{"compound": "ordered Na0.2Li0.8I", "space_group": "#36", "method": "r2SCAN+rVV10", "V/N [Å³ per atom]": 33.9}